At the DFT (PBE) level, stannic chloride (SnCl4) (space group P2/c) (on the lattice of ZrCl4) shows a calculated band gap of 2.1 eV.
At the PET-MAD-S 1.6 (machine-learned potential) level, ordered Al0.75Ga0.25Bi (space group P-43m) (-1% biaxial strain in the (001) plane) shows an energy relative to the unstrained cell of 1.411 meV/atom and a mean in-plane stress, positive in tension of -0.674 GPa.
According to PET-MAD-S 1.6 (machine-learned potential), a 2D form of tantalum diselenide (TaSe2) (-1% uniaxial strain in its plane, at right angles to a shortest lattice vector) has an energy relative to the unstrained cell of 0.689 meV/atom and a uniaxial stress, positive in tension of -0.662 N/m.
According to DFT (PBEsol), RuNiAl2 (space group P4/mmm) has a density of states within about 0.2 eV of the Fermi level of 0.350 states/eV per atom and a mean Fermi velocity of 5.330 10⁵ m/s.
According to PBE+U, Na2MnRhF7 (space group Imma) has a formation energy of -2.6 eV/atom.
At the DFT (PBEsol) level, HfTi3O8 (space group Cmmm) (on the lattice of GeTi3O8) shows a static dielectric constant of 75.
According to HSE06@PBE, Li3Bi (space group P63/mmc) (+1.6% uniaxial strain along [11-20]) has a calculated smallest direct gap of 1.483 eV.
According to r2SCAN meta-GGA, PdAuAl4 (space group R-3m) (at 10 GPa) has a calculated band gap of 0.0 eV.